Formula, Symmetry, Method, Remark, Result, observed
CaCuScTe2Se, Cmcm, r²SCAN, without LO-TO splitting, highest-frequency Γ mode without LO–TO splitting 237 1/cm, -
CaTaSbO6, "P-31c, trigonal", r²SCAN, -, energy above the convex hull 63 meV/atom; cohesive energy 5.91 eV/atom; volumetric mass density 6.05 g/cm^3; formation energy with SOC -2.612 eV/atom, -
Ag2CdGeTe4, I-4, r2SCAN+rVV10 and r2SCAN, -, C11 57.8 GPa; C12 39.5 GPa; C13 41.2 GPa; C33 55.8 GPa; C44 18.8 GPa; C66 19.0 GPa, -
InI, Cmcm, r2SCAN and r2SCAN+rVV10, -, ε(0) 44.5, "static permittivity 26 (orthorhombic, 298 K)"